Calculated properties

With HSE06, we obtain for Mg3Zn2HgO6 in C2 (remark: doubtful: it includes the strain energy of another functional's geometry) a mixing enthalpy with respect to P-4m2 MgZnO2 and P-4m2 MgHgO2 of 4.025 meV per atom.
With HSE06, we obtain for Mg3ZnHg2O6 in C2 (remark: doubtful: it includes the strain energy of another functional's geometry) a mixing enthalpy with respect to P-4m2 MgZnO2 and P-4m2 MgHgO2 of 8.876 meV per atom.